Relaxed structures from a DFT study of the reaction B-C + HBr → B-Br + H-C of one molecule with one B-C bond in amorphous SiBCN with 8% H (modelled as Si28B24N54C8H10)

They can include metastable forms, forms that only their symmetry keeps from distorting, and reference structures, such as a clean host or a free molecule. Many lattices were held, and may come from another functional. Learned potentials proposed many of the starting structures, and made any amorphous part.

A cell of the film after the reaction (24 B, 1 Br, 8 C, 11 H, 54 N and 28 Si atoms), relaxed in r2SCAN+rVV10:
126
Lattice="10.8707 -0.2289 -0.0519 -0.2231 10.5665 0.1916 -0.0563 0.1841 11.2328" pbc="T T T"
H 8.952 4.268 0.099
H 7.186 0.099 0.209
N 10.826 -0.048 0.292
Si 5.066 7.134 0.394
N 2.265 0.947 0.616
N 3.3 4.384 0.618
Si 8.509 2.122 0.804
H 2.508 3.772 0.763
B 0.877 1.139 0.92
N 9.231 3.665 0.874
N 6.742 7.339 0.979
N 8.748 8.868 1.067
B 9.387 10.196 1.165
Si 5.707 3 1.543
N 3.921 6.941 1.572
N 9.02 0.715 1.69
N 7.003 1.96 1.693
N 4.231 10.136 1.687
Si 3.314 0.819 1.949
N 0.557 2.07 1.937
Si 4.016 5.237 1.952
B 9.34 4.246 2.209
Si 7.149 5.954 2.214
Si 7.614 8.439 2.334
C 5.825 4.64 2.444
N 4.358 2.18 2.48
N 8.739 5.465 2.576
Si 7.663 0.812 2.753
B 0.525 3.169 2.86
N 6.79 9.795 2.911
B 0.674 1.108 3.074
Si 3.281 7.271 3.117
Si 5.095 9.685 3.123
N 10.08 3.474 3.194
H 0.974 7.592 3.216
N 2.944 5.554 3.283
C 2.097 0.531 3.385
N 1.831 8.098 3.443
C 7.416 7.193 3.623
N 4.603 8.201 3.792
C 1.682 3.305 3.917
N 10.584 0.908 4.061
B 8.564 6.087 4.112
N 5.183 0.233 4.2
N 7.939 1.702 4.206
Si 4.738 1.846 4.181
B 2.333 1.917 4.228
B 2.693 4.483 4.224
Si 9.548 2.277 4.287
Si 6.265 4.505 4.415
Si 1.606 9.451 4.457
Si 5.896 7.419 4.619
H 1.143 3.579 4.853
N 5.301 5.857 4.88
N 9.794 6.626 4.863
N 7.87 4.968 4.977
H 10.447 5.853 5.017
N -0.015 9.508 5.126
B 0.138 0.348 5.269
N 3.341 1.823 5.276
C 5.78 2.88 5.25
H 4.998 10.322 5.297
B 7.079 1.949 5.387
N 3.37 4.502 5.469
B 4.095 5.767 5.618
N 10.019 2.64 5.88
Si 10.205 7.928 5.918
N 2.546 9.43 5.906
Si 2.821 0.506 6.298
N 6.127 8.063 6.254
B 0.45 2.587 6.447
Si 4.304 3.449 6.449
B 7.948 5.104 6.447
C 0.937 1.083 6.497
N 7.647 1.34 6.584
B 7.519 7.677 6.601
C 3.708 6.765 6.718
N 8.679 8.547 6.715
B 5.058 7.488 7.048
N 0.7 7.638 6.977
Si 2.416 8.035 6.987
Si 8.938 2.443 7.137
N 7.667 6.351 7.202
N 8.057 3.906 7.302
Br 0.968 4.291 7.366
N 5.214 4.669 7.411
H 0.516 6.76 7.468
N 3.936 0.236 7.588
B 7.136 1.075 7.903
N 3.558 2.775 7.911
B 4.293 5.72 8.063
Si 0.317 0.646 8.242
Si 6.571 3.95 8.158
Si 8.561 9.216 8.332
Si 4.56 1.526 8.539
N 9.867 1.628 8.497
N 5.203 7.113 8.516
N 7.94 0.096 8.637
N 2.984 8.597 8.6
C 6.269 2.146 8.662
B 2.768 10.049 8.684
Si 6.977 6.627 8.789
N 10.159 9.526 8.794
B 2.944 3.682 8.896
H -0.084 8.954 8.901
N 1.834 0.249 9.09
N 3.436 5.04 9.205
B 4.204 8.105 9.216
B 8.715 1.178 9.319
N 6.944 5.064 9.501
N 7.776 8.037 9.476
N 2.151 2.934 9.848
N 4.217 0.86 10.126
B 6.708 2.416 10.143
Si 2.545 1.312 10.23
N 8.063 1.955 10.397
H 1.581 3.457 10.5
B 6.005 4.758 10.546
N 4.545 8.554 10.543
B 3.755 5.115 10.608
N 5.918 3.387 11.011
N 5.056 5.771 10.97
Si 7.473 8.69 11.071
N 6.422 10.061 11.219
H 0.097 10.206 11.193
Si 4.724 10.157 11.245

A cell of the film with the gas or its products, at a minimum along the reaction's path (24 B, 1 Br, 8 C, 11 H, 54 N and 28 Si atoms), relaxed in r2SCAN+rVV10:
126
Lattice="10.8707 -0.2289 -0.0519 -0.2231 10.5665 0.1916 -0.0563 0.1841 11.2328" pbc="T T T"
H 7.126 0.113 0.13
H 8.935 4.235 0.116
Br 0.733 7.035 0.226
N 10.81 -0.044 0.403
Si 4.975 7.071 0.491
N 2.228 1.011 0.667
N 3.283 4.275 0.665
H 2.119 6.941 0.709
Si 8.476 2.102 0.846
H 2.519 3.619 0.764
N 9.199 3.643 0.905
B 0.842 1.176 1.02
N 6.658 7.331 1.041
N 8.688 8.861 1.114
B 9.352 10.183 1.233
Si 5.667 2.966 1.575
N 6.96 1.925 1.721
N 3.786 6.793 1.657
N 4.163 10.106 1.745
N 8.991 0.709 1.754
Si 3.258 0.804 2.016
N 0.582 2.085 2.084
Si 3.902 5.08 2.085
B 9.304 4.243 2.225
Si 7.078 5.929 2.267
Si 7.564 8.416 2.385
C 5.762 4.596 2.508
N 4.319 2.154 2.551
N 8.67 5.444 2.606
Si 7.621 0.796 2.803
N 6.741 9.774 2.946
B 0.471 3.13 3.072
B 0.626 1.064 3.174
N 10.039 3.508 3.237
Si 3.202 7.132 3.243
Si 5.04 9.632 3.168
H 0.906 7.527 3.294
N 2.802 5.368 3.408
C 2.047 0.465 3.465
N 1.778 7.991 3.56
C 7.355 7.163 3.676
N 4.546 8.13 3.818
N 10.474 0.864 4.128
N 5.176 0.181 4.246
N 7.899 1.741 4.241
Si 4.74 1.798 4.244
B 8.506 6.062 4.152
Si 9.498 2.337 4.345
C 1.477 3.126 4.335
B 2.31 1.83 4.365
B 2.48 4.36 4.487
Si 6.215 4.471 4.475
Si 1.577 9.378 4.533
Si 5.834 7.368 4.677
N 5.212 5.804 4.933
N 9.741 6.586 4.905
N 7.813 4.953 5.027
H 10.399 5.81 5.021
N -0.047 9.451 5.182
B 0.099 0.293 5.31
N 3.385 1.747 5.339
C 5.756 2.858 5.329
H 5.024 10.281 5.346
B 7.092 1.985 5.456
B 0.65 2.526 5.728
N 3.261 4.471 5.668
B 4.029 5.722 5.717
N 10.163 2.797 5.887
Si 10.167 7.873 5.97
N 2.533 9.355 5.97
Si 2.833 0.436 6.333
N 6.081 8.035 6.298
C 0.971 1.085 6.443
Si 4.293 3.425 6.549
B 7.935 5.107 6.498
N 7.748 1.416 6.627
B 7.479 7.669 6.65
C 3.687 6.737 6.807
N 8.645 8.529 6.757
N 0.672 7.539 7.007
B 5.026 7.476 7.12
Si 2.378 7.983 7.066
Si 9.091 2.504 7.159
N 7.632 6.347 7.255
N 8.12 3.927 7.363
N 5.217 4.648 7.492
H 0.496 6.664 7.508
N 3.937 0.196 7.645
B 7.2 1.107 7.923
N 3.536 2.747 7.989
B 4.279 5.7 8.13
Si 0.339 0.712 8.199
Si 6.606 3.944 8.207
Si 8.58 9.221 8.37
N 9.923 1.695 8.529
Si 4.553 1.494 8.596
N 5.18 7.113 8.593
N 7.992 0.119 8.66
C 6.27 2.128 8.682
N 2.942 8.577 8.668
B 2.744 10.034 8.734
N 10.188 9.571 8.757
Si 6.965 6.63 8.851
B 2.933 3.653 8.966
H -0.043 9.025 8.972
N 1.821 0.273 9.1
B 8.764 1.204 9.338
N 3.388 5.016 9.254
B 4.15 8.078 9.302
N 7.772 8.045 9.525
N 6.943 5.064 9.562
N 2.032 2.944 9.834
N 4.173 0.862 10.19
B 6.712 2.401 10.165
Si 2.491 1.328 10.264
N 8.071 1.95 10.425
H 1.49 3.491 10.495
B 5.985 4.744 10.588
B 3.724 5.061 10.667
N 4.431 8.505 10.659
N 5.906 3.366 11.04
N 5.012 5.739 11.007
Si 7.415 8.682 11.117
N 6.351 10.045 11.218
Si 4.654 10.132 11.305
H 0.107 10.219 11.309

A cell of the film with the gas or its products, at a minimum along the reaction's path (24 B, 1 Br, 8 C, 11 H, 54 N and 28 Si atoms), relaxed in r2SCAN+rVV10:
126
Lattice="10.8707 -0.2289 -0.0519 -0.2231 10.5665 0.1916 -0.0563 0.1841 11.2328" pbc="T T T"
H 7.168 0.114 0.134
H 8.99 4.229 0.111
Br 0.267 7.145 0.253
N 10.847 -0.048 0.389
Si 5.006 7.057 0.488
N 2.263 1.006 0.662
N 3.311 4.278 0.662
H 9.967 7.748 0.715
Si 8.504 2.093 0.836
H 2.539 3.631 0.764
N 9.228 3.631 0.903
B 0.879 1.173 1.015
N 6.705 7.321 1.025
N 8.752 8.824 1.096
B 9.393 10.181 1.218
Si 5.699 2.95 1.569
N 9.016 0.688 1.737
N 6.99 1.903 1.71
N 3.884 6.779 1.688
N 4.198 10.097 1.742
Si 3.291 0.793 2.011
N 0.61 2.074 2.08
Si 3.937 5.079 2.083
B 9.337 4.231 2.222
Si 7.107 5.902 2.261
Si 7.583 8.383 2.375
N 4.35 2.141 2.545
C 5.799 4.571 2.505
N 8.704 5.433 2.602
Si 7.649 0.778 2.796
N 6.776 9.753 2.921
B 0.504 3.119 3.07
B 0.657 1.051 3.168
N 10.072 3.497 3.234
Si 3.232 7.126 3.224
Si 5.072 9.621 3.165
H 0.942 7.522 3.257
N 2.832 5.357 3.405
C 2.078 0.452 3.458
N 1.807 7.983 3.545
C 7.376 7.143 3.668
N 4.564 8.136 3.837
N 10.504 0.85 4.12
B 8.534 6.047 4.148
N 5.245 0.183 4.235
N 7.931 1.727 4.231
Si 4.774 1.791 4.238
Si 9.53 2.324 4.34
C 1.509 3.111 4.33
B 2.342 1.815 4.357
B 2.513 4.35 4.48
Si 6.245 4.46 4.47
Si 1.609 9.363 4.525
Si 5.855 7.36 4.673
N 5.241 5.793 4.925
N 9.768 6.576 4.899
N 7.844 4.938 5.022
H 10.431 5.804 5.007
N -0.015 9.438 5.174
B 0.131 0.279 5.303
N 3.419 1.726 5.328
C 5.787 2.849 5.326
H 5.101 10.285 5.336
B 7.123 1.974 5.447
B 0.684 2.514 5.723
N 3.292 4.458 5.664
B 4.057 5.711 5.709
N 10.195 2.783 5.88
Si 10.199 7.862 5.965
N 2.562 9.34 5.964
Si 2.865 0.419 6.326
N 6.113 8.024 6.294
C 1.003 1.071 6.436
Si 4.328 3.418 6.546
B 7.968 5.094 6.492
N 7.779 1.405 6.619
B 7.511 7.657 6.643
N 8.677 8.518 6.749
C 3.717 6.725 6.801
N 0.702 7.529 7.003
B 5.057 7.464 7.114
Si 2.408 7.97 7.062
Si 9.123 2.492 7.152
N 7.666 6.335 7.248
N 8.152 3.914 7.357
N 5.248 4.638 7.489
H 0.517 6.666 7.522
N 3.965 0.183 7.641
B 7.23 1.098 7.914
N 3.569 2.737 7.985
B 4.308 5.692 8.124
Si 0.37 0.699 8.193
Si 6.638 3.933 8.201
Si 8.61 9.213 8.359
N 9.954 1.683 8.522
Si 4.583 1.482 8.589
N 5.211 7.1 8.586
N 8.02 0.109 8.653
C 6.3 2.117 8.674
N 2.972 8.562 8.669
B 2.773 10.02 8.731
Si 6.994 6.614 8.841
N 10.214 9.563 8.755
B 2.965 3.644 8.961
H -0.026 9.016 9.006
N 1.851 0.261 9.099
N 3.414 5.01 9.249
B 8.794 1.194 9.329
B 4.185 8.066 9.298
N 7.791 8.04 9.509
N 6.978 5.05 9.556
N 2.065 2.933 9.829
N 4.208 0.85 10.185
B 6.741 2.39 10.157
Si 2.526 1.318 10.258
N 8.102 1.94 10.415
H 1.527 3.477 10.494
B 6.016 4.732 10.58
B 3.751 5.06 10.664
N 4.486 8.498 10.65
N 5.937 3.353 11.034
N 5.046 5.729 10.995
Si 7.421 8.672 11.089
N 6.392 10.044 11.228
Si 4.688 10.124 11.304
H 0.15 10.229 11.282

A cell of the film after the reaction (24 B, 1 Br, 8 C, 11 H, 54 N and 28 Si atoms), relaxed in r2SCAN+rVV10:
126
Lattice="10.8707 -0.2289 -0.0519 -0.2231 10.5665 0.1916 -0.0563 0.1841 11.2328" pbc="T T T"
H 7.134 0.142 0.067
H 8.62 4.338 0.059
N 10.728 -0.022 0.239
Si 4.993 7.098 0.501
N 2.233 0.863 0.626
Si 8.259 2.144 0.779
H 2.898 3.463 0.823
N 3.682 4.102 0.751
B 0.842 1.074 0.868
N 8.728 3.77 0.897
Br 0.685 4.847 0.885
N 6.67 7.39 1.062
N 8.691 8.913 1.108
B 9.292 10.265 1.159
Si 5.527 3.037 1.476
N 6.765 1.875 1.638
N 8.912 0.795 1.664
N 3.839 6.765 1.674
N 4.184 10.137 1.747
N 0.526 2.035 1.889
Si 3.254 0.813 2.01
B -0.018 3.307 1.999
B 9.064 4.343 2.185
Si 3.993 5.106 2.191
Si 7.048 6.015 2.298
Si 7.578 8.47 2.388
N 4.251 2.198 2.563
C 5.816 4.616 2.551
N 8.664 5.597 2.614
Si 7.549 0.852 2.75
N 6.745 9.81 2.942
N 9.894 3.423 2.952
B 0.617 1.189 3.087
Si 3.209 7.18 3.221
H 0.913 7.595 3.235
Si 5.051 9.673 3.171
C 2.021 0.56 3.418
N 2.87 5.418 3.486
N 1.783 8.065 3.496
C 7.361 7.249 3.709
H 0.829 3.579 3.811
N 4.544 8.177 3.828
N 10.501 0.947 4.049
B 8.521 6.147 4.149
N 5.206 0.241 4.234
N 7.886 1.808 4.165
Si 4.734 1.851 4.236
Si 9.518 2.36 4.232
B 2.308 1.903 4.336
C 1.554 3.24 4.53
Si 6.263 4.515 4.478
Si 1.564 9.449 4.484
B 2.576 4.439 4.598
Si 5.846 7.444 4.697
N 9.766 6.66 4.891
N 7.87 4.997 5.006
N 5.29 5.863 4.972
H 10.427 5.887 5.004
N -0.053 9.527 5.143
B 0.107 0.376 5.248
N 3.382 1.778 5.308
C 5.772 2.904 5.328
H 5.09 10.355 5.338
B 7.11 2.028 5.4
N 3.36 4.547 5.749
B 0.676 2.6 5.756
N 10.159 2.864 5.782
B 4.119 5.789 5.763
Si 10.187 7.948 5.949
N 2.528 9.411 5.925
Si 2.832 0.488 6.298
N 6.097 8.121 6.318
C 0.959 1.139 6.414
B 7.981 5.16 6.471
N 7.786 1.452 6.557
Si 4.376 3.495 6.606
B 7.499 7.729 6.631
N 8.668 8.583 6.736
C 3.726 6.803 6.83
N 0.698 7.608 6.983
Si 2.407 8.045 7.038
Si 9.114 2.548 7.079
B 5.055 7.551 7.144
N 7.657 6.401 7.221
N 8.164 3.974 7.326
N 5.272 4.712 7.541
H 0.517 6.721 7.46
N 3.944 0.246 7.6
B 7.232 1.14 7.848
N 3.574 2.801 8.009
Si 0.351 0.755 8.156
Si 6.675 3.997 8.194
B 4.334 5.765 8.176
Si 8.602 9.264 8.348
N 9.941 1.742 8.463
N 8.013 0.159 8.605
Si 4.581 1.52 8.566
C 6.294 2.158 8.593
N 5.218 7.16 8.608
N 2.967 8.631 8.656
N 10.212 9.611 8.727
B 2.765 10.087 8.699
Si 7.017 6.679 8.832
H -0.013 9.058 8.871
B 3.004 3.682 9.024
N 1.836 0.325 9.052
B 8.784 1.246 9.278
N 3.468 5.044 9.334
B 4.166 8.122 9.312
N 7.06 5.116 9.538
N 7.812 8.088 9.515
N 2.14 2.966 9.918
B 6.724 2.436 10.067
N 4.208 0.868 10.157
Si 2.53 1.321 10.245
N 8.076 1.987 10.345
H 1.626 3.513 10.606
B 6.1 4.792 10.554
B 3.913 5.038 10.71
N 4.425 8.526 10.676
N 5.955 3.404 10.939
N 5.149 5.793 10.997
Si 7.431 8.708 11.111
H -0.059 10.211 11.125
N 6.365 10.065 11.176
Si 4.672 10.153 11.305

A cell of the film after the reaction (24 B, 1 Br, 8 C, 11 H, 54 N and 28 Si atoms), relaxed in r2SCAN+rVV10:
126
Lattice="10.8446 0.0363 -0.2325 0.0377 11.1321 0.0623 -0.2344 0.0622 10.9848" pbc="T T T"
N 6.265 0.459 0.027
H 8.757 0.985 0.106
H 0.475 5.93 0.064
N 8.045 6.884 0.128
N 4.572 4.119 0.24
N 4.107 1.306 0.363
Si 3.386 2.851 0.441
B 2.077 7.201 0.354
N 8.367 1.843 0.485
C 7.365 4.085 0.51
N 3.541 7.634 0.532
H 0.109 7.776 0.783
B 5.862 4.557 0.902
N 1.074 8.064 0.936
C 1.52 11.062 1.133
B 6.219 9.031 1.281
Si 5.266 0.358 1.403
N 5.831 5.77 1.723
Si 7.341 6.736 1.658
N 5.05 9.789 1.732
B 8.176 4.3 1.928
Si 1.219 9.451 1.959
Si 7.822 1.658 2.118
N 2.714 2.6 2.06
Si 3.921 8.472 2.088
N 7 8.321 2.265
Si 1.904 1.107 2.368
N 8.696 0.284 2.501
N 8.351 5.646 2.484
N 6.179 1.114 2.596
H 8.186 10.578 2.739
N 8.479 3.168 2.81
N 2.633 9.193 2.898
H 2.762 5.26 3.022
N -0.016 9.67 3.111
Si 10.191 0.143 3.229
Si 4.977 5.73 3.205
N 3.595 4.768 3.34
N 0.494 1.427 3.351
N 4.448 7.354 3.355
Si 3.355 3.111 3.597
B 6.727 8.317 3.701
Si 5.372 0.823 4.135
Si 7.765 5.739 4.08
B 2.748 9.89 4.194
C 3.508 0.138 4.315
N 4.811 2.493 4.319
N 6.19 4.975 4.262
B 0.738 2.315 4.471
Si 8.903 3.326 4.524
N 7.414 7.347 4.469
N 5.724 9.006 4.535
B 4.616 8.106 4.613
N 2.118 2.68 4.769
Si 0.007 9.271 4.825
N 8.992 5.019 4.988
H 10.434 7.02 4.952
C 9.971 10.901 5.04
Si 5.974 3.493 5.096
N 7.477 2.686 5.194
N 10.479 2.732 5.22
N 10.05 7.931 5.178
C 1.731 9.132 5.329
N 6.681 11.111 5.257
H 6.982 7.322 5.395
B 6.081 9.839 5.638
Si 2.745 1.313 5.742
N 3.858 8.023 5.804
Si 8.369 10.861 5.817
H 2.668 3.962 5.958
B 2.44 7.919 6.03
H 7.599 2.161 6.052
B 9.078 7.972 6.205
N 1.353 0.413 6.285
Si 10.526 1.002 6.332
N 2.991 4.888 6.272
B 8.985 5.345 6.398
B 1.971 10.208 6.403
N 5.171 3.626 6.642
B 4.371 4.811 6.583
N 8.426 9.242 6.564
N 8.808 6.687 6.933
N 8.816 0.923 6.963
B 1.969 5.579 7.031
Br 5.677 6.216 7.025
N 5.857 9.446 7.065
Si -0.122 3.541 7.217
N 9.143 4.145 7.23
N 2.134 7.021 7.228
B 4.881 2.393 7.348
Si 4.3 8.834 7.296
N 3.081 10.049 7.299
C 3.372 1.826 7.506
H 5.678 0.583 7.62
N 6.026 1.542 7.626
N 0.99 4.753 7.803
N 0.271 2.093 7.932
Si 7.405 9.314 7.893
Si 7.667 1.304 8.211
Si 3.268 0.154 8.341
B 8.243 6.662 8.257
H 3.653 4.792 8.421
B 3.063 6.927 8.37
B 8.384 4.064 8.459
Si 1.796 2.089 8.709
N 7.72 7.909 8.848
N 3.934 8.01 8.759
N 8.029 5.383 8.944
N 7.503 10.738 8.908
N 7.99 2.814 9.148
C 3.242 5.532 9.124
N 1.922 0.469 9.407
N 4.63 10.995 9.355
Si 1.663 4.848 9.527
Si 6.169 10.442 9.934
N 1.961 3.193 10.077
N 5.457 6.095 10.101
B 4.313 5.219 10.203
B 7.316 7.957 10.23
Si 7.11 5.582 10.341
Si 4.649 7.667 10.288
B 4.745 0.792 10.371
B 7.706 2.921 10.619
B 1.65 0.209 10.714
N 1.21 6.027 10.733
C 6.109 8.805 10.713

A cell of the film after the reaction (24 B, 1 Br, 8 C, 11 H, 54 N and 28 Si atoms), relaxed in r2SCAN+rVV10:
126
Lattice="10.8446 0.0363 -0.2325 0.0377 11.1321 0.0623 -0.2344 0.0622 10.9848" pbc="T T T"
N 6.281 0.505 0.031
N 4.418 4.193 0.119
N 7.971 6.76 0.11
C 7.047 3.993 0.237
B 2.183 7.295 0.246
H 8.919 1.162 0.27
N 4.113 1.342 0.365
Si 3.332 2.865 0.357
N 3.601 7.759 0.482
N 8.376 1.974 0.556
B 5.694 4.545 0.824
H 0.195 7.725 0.794
N 1.145 8.082 0.903
H 7.772 4.216 1.026
C 1.263 11.13 1.008
Br 10.558 4.46 1.225
B 6.251 9.019 1.288
Si 5.304 0.44 1.435
Si 7.324 6.63 1.669
N 5.825 5.647 1.772
N 5.14 9.852 1.753
Si 1.207 9.498 1.924
N 2.611 2.622 1.987
Si 1.51 1.33 2.07
Si 3.947 8.579 2.059
Si 7.826 1.783 2.195
N 6.972 8.226 2.262
B 8.947 4.433 2.37
N 8.622 0.338 2.552
N 6.147 1.287 2.64
N 8.359 5.708 2.652
H 2.722 5.183 2.776
N 2.677 9.406 2.799
H 8.044 10.685 2.807
N 8.541 3.188 3.031
N -0.03 9.663 3.09
Si 10.127 0.112 3.241
N 3.516 4.749 3.248
Si 4.885 5.747 3.221
N 0.361 1.464 3.315
N 4.387 7.393 3.307
Si 3.274 3.095 3.575
B 6.728 8.318 3.7
Si 5.37 0.93 4.209
Si 7.641 5.774 4.218
B 2.831 10.01 4.168
C 3.658 0.14 4.469
B 0.656 2.32 4.473
N 4.704 2.593 4.48
N 6.024 5.137 4.451
N 5.71 9.048 4.471
N 7.407 7.412 4.557
B 4.633 8.108 4.577
N 2.045 2.645 4.732
Si 8.77 3.3 4.751
Si 0.076 9.253 4.814
H 10.462 7.003 4.963
N 8.888 5.011 5.072
C 10.016 10.864 5.05
N 10.116 7.924 5.212
N 10.428 2.718 5.27
Si 5.755 3.681 5.342
C 1.829 9.141 5.261
N 6.739 11.121 5.25
N 7.265 2.827 5.391
H 6.969 7.471 5.476
B 6.085 9.864 5.59
Si 2.792 1.322 5.732
H 2.631 4.071 5.669
N 3.955 7.904 5.813
Si 8.412 10.831 5.83
B 2.505 7.894 5.971
H 7.226 2.095 6.088
N 2.895 4.896 6.213
B 9.123 7.971 6.226
N 1.395 0.401 6.285
Si 10.56 0.984 6.336
B 2.027 10.195 6.375
B 8.968 5.347 6.452
N 8.483 9.236 6.605
N 8.836 0.912 6.945
B 1.845 5.598 6.92
N 8.793 6.694 6.946
N 5.074 3.818 6.978
N 5.895 9.402 7.01
N 2.106 7.029 7.144
Si -0.141 3.522 7.238
B 3.878 4.646 7.234
N 9.134 4.13 7.265
Si 4.335 8.802 7.254
N 3.108 10.007 7.306
H 5.666 0.592 7.491
C 3.387 1.819 7.531
B 4.885 2.446 7.48
N 6.02 1.542 7.604
N 0.89 4.811 7.75
N 0.281 2.075 7.931
Si 7.41 9.296 7.892
Si 7.676 1.27 8.181
B 8.146 6.644 8.218
B 3.153 6.815 8.183
Si 3.293 0.128 8.329
B 8.299 4.022 8.426
Si 1.814 2.073 8.667
C 3.443 5.304 8.656
N 4.008 7.893 8.656
N 7.83 5.346 8.815
N 7.673 7.881 8.852
N 7.499 10.729 8.894
N 7.969 2.75 9.116
Si 1.814 4.866 9.313
N 1.915 0.445 9.361
N 4.632 10.977 9.385
B 4.304 5.144 9.94
N 1.941 3.219 9.995
Si 6.192 10.459 9.956
N 5.358 6.13 10.069
Si 6.952 5.56 10.221
Si 4.662 7.71 10.242
B 7.303 7.906 10.244
B 4.744 0.797 10.384
N 1.439 6.186 10.434
B 7.585 2.858 10.546
B 1.505 0.202 10.615
H 0.424 6.195 10.569
C 6.141 8.81 10.721

A cell of the film after the reaction (24 B, 1 Br, 8 C, 11 H, 54 N and 28 Si atoms), relaxed in r2SCAN+rVV10:
126
Lattice="10.8446 0.0363 -0.2325 0.0377 11.1321 0.0623 -0.2344 0.0622 10.9848" pbc="T T T"
Br 9.455 9.458 0.019
N 6.246 0.445 0.081
N 4.574 4.139 0.107
H 8.694 0.989 0.154
N 8.154 6.83 0.16
N 4.096 1.329 0.394
Si 3.38 2.875 0.396
B 2.158 7.151 0.377
N 8.328 1.856 0.537
C 7.339 4.113 0.515
N 3.556 7.641 0.554
B 5.822 4.605 0.849
H 0.2 7.526 1.033
N 1.149 7.878 1.119
C 1.46 11.012 1.098
B 6.152 9.052 1.305
Si 5.232 0.391 1.462
N 5.795 5.789 1.714
Si 7.341 6.743 1.663
N 5.029 9.831 1.806
N 2.659 2.622 2.024
B 8.103 4.302 1.972
Si 1.213 9.392 1.998
Si 3.911 8.503 2.118
Si 7.769 1.67 2.166
Si 1.768 1.159 2.254
N 6.968 8.326 2.257
N 8.27 5.641 2.543
N 8.634 0.299 2.6
N 6.112 1.192 2.663
H 2.763 5.205 2.808
H 8.118 10.589 2.799
N 8.38 3.17 2.868
N 2.648 9.266 2.915
Si 4.929 5.754 3.215
N -0.009 9.661 3.158
Si 10.159 0.119 3.265
N 0.424 1.435 3.32
N 3.561 4.758 3.258
N 4.421 7.376 3.37
Si 3.3 3.112 3.594
B 6.711 8.343 3.702
Si 7.689 5.767 4.136
Si 5.35 0.903 4.232
B 2.786 9.955 4.213
C 3.559 0.167 4.401
N 6.075 5.105 4.401
B 0.667 2.32 4.456
N 4.718 2.574 4.495
N 7.418 7.401 4.493
N 5.707 9.023 4.549
Si 8.778 3.318 4.585
B 4.633 8.081 4.647
N 2.048 2.677 4.744
H 10.435 6.998 4.946
Si 0.059 9.262 4.87
N 8.932 5.009 4.99
C 9.998 10.883 5.081
N 10.408 2.718 5.22
N 10.094 7.915 5.216
N 7.313 2.819 5.326
Si 5.794 3.668 5.325
C 1.804 9.13 5.341
N 6.676 11.111 5.335
H 6.999 7.415 5.424
H 2.623 4.084 5.688
B 6.103 9.811 5.678
Si 2.758 1.354 5.75
N 3.933 7.888 5.873
Si 8.384 10.856 5.855
B 2.481 7.882 6.032
H 7.397 2.172 6.098
N 2.877 4.91 6.237
B 9.075 7.958 6.194
N 1.391 0.406 6.326
Si 10.543 0.991 6.353
B 8.917 5.315 6.388
B 2.033 10.202 6.417
N 8.462 9.24 6.577
N 8.702 6.661 6.88
N 8.818 0.926 6.984
Si 10.671 3.569 6.987
N 5.089 3.854 6.956
B 1.818 5.588 6.951
N 5.928 9.289 7.1
N 9.087 4.123 7.228
B 3.885 4.669 7.235
N 2.067 7.014 7.193
Si 4.333 8.777 7.32
N 3.156 10.037 7.307
H 5.672 0.657 7.535
C 3.373 1.857 7.526
B 4.882 2.493 7.483
N 6.022 1.608 7.635
N 0.88 4.791 7.787
N 0.264 2.095 7.928
Si 7.483 9.291 7.936
Si 7.662 1.311 8.225
B 8.218 6.634 8.22
B 3.116 6.793 8.223
Si 3.278 0.17 8.327
B 8.336 4.045 8.458
Si 1.793 2.078 8.692
C 3.464 5.294 8.693
N 3.934 7.877 8.713
N 7.961 5.373 8.906
N 7.994 7.922 8.886
N 7.438 10.75 8.883
N 7.979 2.809 9.183
Si 1.832 4.829 9.348
N 1.909 0.456 9.39
N 4.624 11.061 9.365
B 4.411 5.113 9.936
Si 6.126 10.461 9.941
N 1.975 3.205 10.03
N 5.469 6.12 10.044
Si 7.094 5.613 10.324
Si 4.581 7.642 10.285
B 8.304 7.961 10.295
B 4.739 0.813 10.412
H 6.645 8.202 10.397
N 1.417 6.059 10.543
B 1.603 0.17 10.679
B 7.685 2.933 10.653
H 0.409 6.011 10.713
C 5.877 8.848 10.745
